First-principles data

We ran the study of a defect (r2SCAN, against HSE06's band edges) on Pt on Ti's site in BaTi6O13 in P-1 and found that its formation energy of the defect with the Fermi level at mid-gap, under growth conditions that favour it is 0.60 eV.

We ran the study of a defect (r2SCAN, against HSE06's band edges) on Co incorporated on the Ga sublattice in Be2 Cu1 Ga1 S4 in I4̄2m and found that its formation energy of the defect with the Fermi level at mid-gap, under growth conditions that favour it is -0.31 eV.

We ran the study of a defect (r2SCAN, against HSE06's band edges, with one trapped carrier's self-interaction removed) on P incorporated on the S sublattice in Cd1 S1 Se4 Zn4 in Imm2 and found that its formation energy of the defect with the Fermi level at mid-gap, under growth conditions that favour it is 0.62 eV.

We ran the study of a defect (r2SCAN, against HSE06's band edges) on an interstitial H atom in As2 In3 Li1 S2 in P4̄m2 and found that its formation energy of the defect with the Fermi level at mid-gap, under growth conditions that favour it is 1.07 eV.

When interstitial Ni in Mg2ZrO4 in C2/m is calculated with the study of a defect (r2SCAN, against HSE06's band edges), the formation energy of the defect with the Fermi level at mid-gap, under growth conditions that favour it is 1.03 eV and the interstitial E_f at EF = Eg/2 (elemental chemical potential) is 1.03 eV.

We ran the study of a defect (r2SCAN+rVV10, against HSE06's band edges) on an interstitial H atom in In₂Te₅(I) and found that its formation energy of the defect with the Fermi level at mid-gap, under growth conditions that favour it is 1.48 eV.

We ran the study of a defect (r2SCAN, against HSE06's band edges) on an interstitial Pd atom in Ga4 Hg1 Sb4 Te1 in R3m and found that its formation energy of the defect with the Fermi level at mid-gap, under growth conditions that favour it is 1.53 eV and its interstitial E_f at EF = Eg/2 (elemental chemical potential) is 0.50 eV.

We ran the study of a defect (r2SCAN, against HSE06's band edges) on a vacancy on the Zn sublattice in chalcopyrite ZnGeP₂ and found that its formation energy of the defect with the Fermi level at mid-gap, under growth conditions that favour it is 1.38 eV.